Computed values

Within DFT (PBEsol), rhombohedral InAu2SbBi2 (space group R3m) is found to have a V/N of 26.4 Å³/atom.